{"compound": "BaPd2Au", "space_group": "R-3m", "system": "(10-10) surface, 6.7 Å film", "method": "DFT (r2SCAN)", "γ_surf [J/m2]": 1.1}
{"compound": "TlLuS2", "space_group": "#166", "system": "substitutional Cd impurity at the Tl site, substitution level 1/7", "method": "DFT-PBEsol", "remark": "doubtful", "total spin magnetic moment of the cell [μ_B]": 0.406, "maximum local spin moment [μ_B]": 0.106}
{"compound": "ZnCu7", "space_group": "#225", "system": "neutral Cu vacancy (next to 10 Cu and 2 Zn), 32-atom simulation cell, Cu-rich chemical potentials", "method": "DFT (r2SCAN)", "formation energy E_f [eV]": 1.0}
{"compound": "AgPtZr4(101) surface", "space_group": "#123", "system": "9.5 Å slab", "method": "DFT (r2SCAN)", "workfunction [eV]": 3.2}
{"compound": "tantalum pentoxide (Ta2O5)", "space_group": "#65", "system": "substitutional Fe impurity at the Ta site, substitution level 1/8", "method": "DFT-PBEsol", "total spin magnetic moment of the cell [μ_B]": 3, "maximum local spin moment [μ_B]": 1.977}
{"compound": "Sn4TaTi", "space_group": "#140", "system": "substitutional Zr impurity at the Ta site, substitution level 1/4", "method": "WC", "remark": "doubtful: it includes the strain energy of another functional's geometry", "substitutional energy [eV]": -0.7}
{"compound": "ScYAsTe(11-20) surface", "space_group": "#160", "system": "6.0 Å slab", "method": "DFT (r2SCAN)", "γ_surf [J/m2]": 1.1}
{"compound": "Zn2Ni6Pt(100) surface", "space_group": "#12", "system": "11.3 Å slab", "method": "HISS", "remark": "doubtful: it includes the strain energy of another functional's geometry", "γ_surf [J/m2]": 0.8}
{"compound": "ZnRu2YLa", "space_group": "#44", "system": "neutral Y-on-Zn antisite, supercell size: 30 atoms", "method": "r2SCAN+SOC", "near-Fermi-level density of states (DOS, window half-width ≈ 0.4 eV) [states/eV per atom]": 0.696}
{"compound": "V2W2S7Se", "space_group": "#8", "system": "neutral vanadium vacancy (site 1 of 2), supercell size: 24 atoms", "method": "DFT (LDA)", "remark": "doubtful: the cell, or its vacuum, may be too small for this result", "near-Fermi-level density of states (DOS, window half-width ≈ 0.4 eV) [states/eV per atom]": 0.264, "spin polarisation near the Fermi level [%]": 0.18, "total spin magnetic moment of the cell [μ_B]": 0.342, "maximum local spin moment [μ_B]": 0.116}
{"compound": "InCuPd2", "space_group": "#123", "system": "neutral B at an interstitial site, pure-element reservoirs, 32-atom supercell", "method": "mBEEF", "remark": "doubtful: it includes the strain energy of another functional's geometry", "formation energy E_f [eV]": 0.5}
{"compound": "ZrBi2SrO6", "space_group": "#146", "system": "neutral Bi-on-Sr antisite, supercell size: 40 atoms", "method": "hybrid DFT (HSE06)", "average nearest-neighbor outward relaxation at the defect site [Å]": 0.000, "largest atomic shift in the host crystal [Å]": 0.597}
{"compound": "MnFeGa12", "space_group": "Amm2", "system": "Al substituting for Ga (next to 1 Fe and 10 Ga), 1 in 24", "method": "DFT (LDA)", "remark": "doubtful: the cells may differ in a second way, such as a distortion that only some of them made, so their differences needn't come from the stated change", "near-Fermi-level density of states (DOS, window half-width ≈ 0.4 eV) [states/eV per atom]": 0.374}
{"compound": "InCu2Sc2", "space_group": "#127", "method": "hybrid DFT (HSE06)", "near-Fermi-level density of states (DOS, window half-width ≈ 0.2 eV) [states/eV per atom]": 0.597}
{"compound": "D022 Pd3Ta", "system": "substitutional As impurity at the Ta site, substitution level 1/9", "method": "r2SCAN+SOC", "remark": "doubtful: it includes the strain energy of another functional's geometry", "substitutional energy [eV]": 1.2}
{"compound": "Au2Nb3(110) surface", "space_group": "#139", "system": "4.8 Å slab", "method": "DFT-PBEsol", "γ_surf [J/m2]": 1.8}
{"compound": "MgHfCuZn", "space_group": "F-43m", "system": "neutral Hf-on-Cu antisite, 32-atom cell", "method": "r2SCAN+SOC", "near-Fermi-level density of states (DOS, window half-width ≈ 0.4 eV) [states/eV per atom]": 0.414}
{"compound": "Zr2N(110) surface", "space_group": "#141", "system": "7.9 Å slab", "method": "r2SCAN+rVV10", "γ_surf [J/m2]": 2.6}
{"compound": "AlB2-type scandium diboride", "space_group": "#191", "system": "substitutional Se impurity at the B site, substitution level 1/16", "method": "mBEEF", "near-Fermi-level density of states (DOS, window half-width ≈ 0.4 eV) [states/eV per atom]": 0.248}
{"compound": "TiN3Cl3", "space_group": "#2", "system": "substitutional O impurity at the Cl site (site 3 of 3), dopant: O, 16.7%", "method": "r2SCAN+D3(BJ)", "remark": "doubtful", "lattice constant b [Å]": 6.483, "cell parameter along the c axis [Å]": 7.374}
{"compound": "Zn2Be2MgS5(11-20) surface", "space_group": "#160", "system": "7.3 Å slab", "method": "N12-SX", "computed band gap E_g [eV]": 4.3}
{"compound": "B2 InPd", "system": "substitutional Fe impurity at the Pd site, dopant: Fe, 6.25%", "method": "PBEsol+DMFT", "largest long-lived d-shell local moment in the paramagnetic state [μ_B]": 2.068, "largest instantaneous d-shell moment m_inst [μ_B]": 2.377}
{"compound": "NbCrN", "space_group": "P4/nmm", "system": "(110) surface, 10.6 Å film", "method": "mBEEF", "remark": "doubtful: it includes the strain energy of another functional's geometry", "γ_surf [J/m2]": 2.0}
{"compound": "CrRh6Ga", "space_group": "P4/mmm", "system": "neutral Ga-on-Cr antisite, 32-atom cell, from the pure elements", "method": "MACE-MPA-0 (machine-learned potential)", "formation energy E_f [eV]": -0.5}